Calculated properties

Calculations on an N atom (bonded to 2 Si at 1.68 to 1.71 Å and 1 Ga at 1.91 Å; 2.7 Å from the defect's centre; 1.1 Å into the amorphous Si3N4 from the interface at the metal face (0001) of Al0.25Ga0.75N) at an N dangling bond (backed by two Si and one Al) (charge -1; 1.1 Å into the amorphous Si3N4 from the interface at the metal face (0001) of Al0.25Ga0.75N) in a stack of Al0.25Ga0.75N/Si3N4 heterostructure formed on the polar surfaces of Al0.25Ga0.75N with HSE06 ΔSCF (remark: atoms' shifts narrowly missed their lab check; one small model of the interface; includes this model's interface dipole) yield a N 1s core-level shift relative to the mean binding energy inside defect-free Al0.25Ga0.75N of -1.19 eV.

Calculations on one additional C atom incorporated in an amorphous TiN matrix (one supercell, lowest-energy site, neighbors Ti 2.10, Ti 2.12, Ti 2.13, Ti 2.15, Ti 2.20, Ti 2.28 Å, no zero-point energy) with r2SCAN meta-GGA (remark: not checked against measurements; a site's energy may be too low, if the glass itself settled; a most stable site has a host atom moved to another place, and a lower one may have been missed; a learned potential made the glass) yield a solution energy per atom at the lowest-energy site, referenced to diamond of -0.77 eV.

With HSE06 hybrid DFT, we obtain for interstitial C close to the interfaces between SiO2 and both polar basal faces of 4H-SiC (model 3) (interface 1, 4H-SiC(0001) (Si face) against a-SiO2, site 1.3 Å into the SiO2, nearest neighbours 1 O + 1 Si for charge +2 and 1 O + 2 Si for charge -2) (remark: one site in one model) a spin-only total magnetic moment of the supercell, charge state +2 of 0.00 Bohr magnetons, a shortest interatomic distance from the C atom to a bonded neighbour, O, charge state +2 of 1.110 Å and a q_IAO(C), charge state +2 of 0.32 e.

With harmonic transition-state theory on r²SCAN+rVV10//rev-vdW-DF2, we obtain for the surface step ZrF4* + AlCl2* → AlCl2F* + ZrF3* at the Al-terminated (110) facet of D0_23-type ZrAl3 (remark: the same calculation in rev-vdW-DF2 missed its lab check on barriers) a log10 of the forward rate constant in s⁻¹ at 200 °C, per site at unit coverages of 5.4, a log10 of the forward rate constant in s⁻¹ at 300 °C, per site at unit coverages of 6.7, a log10 of the forward rate constant in s⁻¹ at 400 °C, per site at unit coverages of 7.7 and a log10 of the reverse rate coefficient in s⁻¹ per surface site at 300 °C, for unit coverages of the reacting species of 10.3.

With optB86b-vdW, we obtain for the ML PtS2/ML Ga2Te3 vdW heterostructure (Ga2Te3 in the polar α-In2Se3 phase) ((toward PtS2) minus (away from PtS2) polarization, 2×2 on √3×√3 rotated by 30°, polar layer strained to fit) (remark: not checked against measurements; rough, as the gap is nearly or fully closed) a change in the electric potential rise from the lower to the upper vacuum region of 1.356 V and a shift in mean atomic-site electrostatic potential of PtS2 with respect to that of the polar layer of 0.623 V.

With rev-vdW-DF2, we obtain for the band of the torsion of CH3 bonded to N (one mode per cell) at the reacting site after the step Hf(NMe2)4 → Hf(NMe2)3* + NMe2* on bare (10-10) facet of GaN (lateral cell size 1.0 nm²) (remark: the product may have lower forms) an ω_harm of 373 1/cm.

With rev-vdW-DF2, we obtain for the band of the C-C stretch of CH3 bonded to C (one mode per cell) at the reacting site after the step O-H* + ZnEt2 → O-ZnEt* + C2H6 on hydroxylated m-HfO2(-111) surface (OH coverage: 2.3 nm⁻² terminal, 2.3 nm⁻² bridging) (lateral cell size 1.3 nm²) (remark: not checked against measurements; the product may have lower forms) an IR band intensity per simulation cell (electric field along the surface normal) of 0.0 km/mol.

With RPBE ΔSCF on r²SCAN+rVV10 geometries, we obtain for an O atom (bonded to S, and to W of the surface) of intact adsorbed MeSO3H on bare W(110) (coverage 0.88 per nm²) (remark: its lab check passed, but had no case like this; at best metastable, as a reacted form is lower) a binding energy of the O 1s photoemission line (zero at the Fermi level, calibrated using one measured line) of 532.58 eV.

With r2SCAN meta-GGA, we obtain for F bound to the Ti vacancy in TiB2 [P6/mmm] (F in 1-fold B coordination) a F Bader charge of -0.84 e and a fluorine atomic volume V from Bader partitioning of 8.5 Å³.

Calculations on a-Ga-Zn-O (Ga:Zn = 2:1) containing an O_i defect (at a site where it rests at charge 0 as a peroxide ion, with O bonded to Ga at 1.90 Å, and O bonded to Zn at 2.05 Å, Zn at 2.08 Å, Ga at 2.19 Å) with HISS (remark: a learned potential made the glass; not checked against measurements, and a related check on crystals missed; one site in one model; includes a lasting rearrangement of the glass) yield an E_CBM - E(0/2−) of 1.70 eV and an E(0/2−) - E_VBM of 2.42 eV.

Calculations on the Cl_Te–In_Cd center in zinc-blende CdTe [F-43m] (charge 0, C3v symmetry, atom: the defect's Cl, with 3 Cd and 1 In as neighbours) with r2SCAN meta-GGA yield a largest eigenvalue of the on-site force-constant matrix (all other atoms held fixed) of 2.35 eV/Å², an on-site force constant along the intermediate principal axis (all other atoms fixed) of 2.33 eV/Å² and a minimum principal value of the onsite force-constant tensor Φii (all other atoms clamped) of 1.81 eV/Å².

With r²SCAN+rVV10//rev-vdW-DF2, we obtain for the reaction TaH(NH3)Cp2* → TaH(NH2)Cp2* + H* on N-terminated ε-TaN(10-11) (remark: this method puts whole depositions too far uphill; an adsorbate's ring lies on the surface, and has nearly left its metal) a ΔE of reaction with adsorbates at infinite separation of -1.59 eV.